Computed values

## Ag(100)|MgO|NiO at −2% strain
VASP (PBE+U) results
work function: 3.71 eV
E_ord: 52.2 meV
interfacial separation energy: 0.305 J/m^2